DFT results

formula  space group  case  theory  remark  result
Hf3Te2  I4/mmm  Cu substituting for Hf (13-fold site), 1 in 15  rVV10  -  density of states within about 0.4 eV of the Fermi level 0.615 states/eV per atom
Hf$_{3}$CoNi$_{2}$Al$_{3}$  P-62m  -  vdW-DF3-opt2  -  density of states within about 0.4 eV of the Fermi level 0.643 states/eV per atom
Fe$_{2}$TlS$_{2}$  I4/mmm  -  HSE06 hybrid DFT  -  density of states within about 0.4 eV of the Fermi level 0.269 states/eV per atom
MgZrRh  Pnma  Pd$_\text{Rh}$, substitution level 1/8  HSE06 hybrid DFT  -  density of states within about 0.4 eV of the Fermi level 0.485 states/eV per atom
Y$_{2}$PdAg  Fm-3m  Au$_\text{Ag}$, substitution level 1/8  HSE06 hybrid DFT  -  density of states within about 0.4 eV of the Fermi level 0.560 states/eV per atom
BaPd$_{2}$Ag$_{4}$  I4/mmm  -  HSE12s  -  density of states within about 0.4 eV of the Fermi level 0.234 states/eV per atom
Ba$_{3}$Au$_{4}$Al$_{4}$  I-42m  Eu$_\text{Ba}$, substitution level 1/9  DFT (PBEsol)  -  density of states within about 0.4 eV of the Fermi level 0.794 states/eV per atom; spin polarisation near the Fermi level 19.98 %; net spin moment of the cell 7.519 μB; largest spin moment on one atom 6.862 μB
CeCrS3  Pnma  -  DFT (PBEsol)  doubtful  density of states within about 0.4 eV of the Fermi level 1.509 states/eV per atom; spin polarisation near the Fermi level -69.52 %
PdIn  C2/m  V$_\text{In}^{0}$ (next to 5 In and 6 Pd), 30-atom supercell  HSE06 hybrid DFT  -  density of states within about 0.4 eV of the Fermi level 0.328 states/eV per atom
Sr5Ge2Si  I4/mcm  -  r2SCAN+SOC  -  density of states within about 0.4 eV of the Fermi level 0.422 states/eV per atom
LiIrBi$_{2}$O$_{6}$  R3  Te$_\text{Bi}$ (site 1 of 2), substitution level 1/8  SG4  -  density of states within about 0.4 eV of the Fermi level 0.445 states/eV per atom
vanadium  Im-3m  -  HSE06 hybrid DFT  -  density of states within about 0.4 eV of the Fermi level 1.272 states/eV per atom
Nb$_{4}$Cr$_{4}$CN$_{3}$  Amm2  O$_\text{i}^{0}$, 24-atom supercell  DFT (PBEsol)  -  density of states within about 0.4 eV of the Fermi level 0.390 states/eV per atom
NiGaSn  F-43m  Ge$_\text{Ga}$, substitution level 1/8  r2SCAN meta-GGA  -  density of states within about 0.4 eV of the Fermi level 0.337 states/eV per atom
Pt$_{3}$Pd$_{3}$Ge$_{2}$Si  P-6  Ga$_\text{Si}$, with 16.7% gallium  AM05  -  density of states within about 0.4 eV of the Fermi level 0.235 states/eV per atom
In5GaN5Sb  P3m1  neutral N vacancy (site 2 of 5), 36-atom cell  mBEEF  -  density of states within about 0.4 eV of the Fermi level 0.156 states/eV per atom
Ti$_{5}$GeSb$_{2}$  I4/mcm  -  BEEF-vdW  -  density of states within about 0.4 eV of the Fermi level 0.902 states/eV per atom
Zr$_{3}$Ti$_{5}$N$_{8}$  R-3m  Bi$_\text{Zr}$ (site 1 of 2), with 16.7% bismuth  r2SCAN-L  -  density of states within about 0.4 eV of the Fermi level 0.388 states/eV per atom
Mo$_{2}$V$_{2}$S$_{3}$Se$_{5}$  P3m1  -  N12  -  density of states within about 0.4 eV of the Fermi level 0.418 states/eV per atom; spin polarisation near the Fermi level -8.55 %; largest spin moment on one atom 0.572 μB
PdCd  P4/mmm  Cd$_\text{Pd}^{0}$, 32-atom supercell  r2SCAN meta-GGA  -  density of states within about 0.4 eV of the Fermi level 0.326 states/eV per atom
Ti3Mn8Ga  P3m1  Hf substituting for Ti (next to 12 Mn and 4 Ti), 1 in 9  vdW-DF-cx  -  density of states within about 0.4 eV of the Fermi level 1.156 states/eV per atom
Zr$_{6}$Pb$_{2}$O  P4/mnc  V$_\text{Pb}^{0}$, 36-atom supercell  DFT (PBEsol)  -  density of states within about 0.4 eV of the Fermi level 0.842 states/eV per atom
TaNb$_{3}$VN$_{5}$  Amm2  v$_\text{N}^{0}$ (site 1 of 5), 50-atom supercell  r2SCAN meta-GGA  -  density of states within about 0.4 eV of the Fermi level 0.185 states/eV per atom
MoIr$_{2}$Rh$_{4}$Ga  P4/mmm  -  DFT (PBEsol)  -  density of states within about 0.4 eV of the Fermi level 0.687 states/eV per atom; shear modulus (Hill average) 149.3 GPa; Young's modulus (Hill average) 383.3 GPa; elastic constant C11 532.9 GPa; elastic constant C12 130.6 GPa; elastic constant C13 212.9 GPa